DFT results

orthorhombic La3Si (space group Pnma, no. 62) / r²SCAN / largest spin moment within a sphere: 0.22 μB
orthorhombic CoCO3 (cobalt carbonate) (space group Pnma, no. 62) / r2SCAN+U / largest spin moment within a sphere: 2.62 μB / mean spin splitting in the top 1 eV of filled states: 0.027 eV / mean spin splitting in the bottom 1 eV of empty states: 0.011 eV / best other order less best altermagnet: 1.7 meV per magnetic atom
cubic YbPd3 (space group Pm-3m, no. 221) / r²SCAN / largest spin moment within a sphere: 0.61 μB
monoclinic FePt3Sb8 (space group P2/m, no. 10) / r²SCAN / largest spin moment within a sphere: 1.66 μB
monoclinic Y2CoSn2 (space group C2/m, no. 12) / r²SCAN / largest spin moment within a sphere: 1.40 μB
Co(AsF6)2 (space group P-1) / r2SCAN+U+rVV10 / largest spin moment within a sphere: 2.66 μB
monoclinic RbTlMnBr4 (space group P21/m, no. 11) / r2SCAN+U+rVV10 / largest spin moment within a sphere: 4.38 μB
orthorhombic Mn2Si (space group Immm, no. 71) / r²SCAN / largest spin moment within a sphere: 3.05 μB
V4Ge2CN (space group P-3m1) / r²SCAN / largest spin moment within a sphere: 0.86 μB
rhombohedral Ca2MnPt3 (space group R-3m, no. 166) / r²SCAN / largest spin moment within a sphere: 3.93 μB
monoclinic NbVO4 (space group P21/c, no. 14) / r2SCAN+U / largest spin moment within a sphere: 1.46 μB / best other order less best altermagnet: -8.0 meV per magnetic atom
monoclinic Rb2WCl6 (space group C2/m, no. 12) / r2SCAN+U+rVV10 / largest spin moment within a sphere: 1.26 μB
CsOs(PO4)2 (space group P-3) / r²SCAN / largest spin moment within a sphere: 1.33 μB
EuSc2Se4 (space group Pnma) / r²SCAN / largest spin moment within a sphere: 6.84 μB / best other order less best altermagnet: -0.4 meV per magnetic atom
tetragonal Y2FeNiC (space group P4/mmm, no. 123) / r²SCAN / largest spin moment within a sphere: 1.89 μB
rhombohedral In6IrO12 (space group R-3, no. 148) / r²SCAN / largest spin moment within a sphere: 1.14 μB